Calculated properties

## Pb3Zr2TiO9 in No. 8
r2SCAN meta-GGA results
nearest neighbours (Ti–O): 1.83 Å
nearest neighbours (Zr–O): 2.02 Å
nearest neighbours (Pb–O): 2.39 Å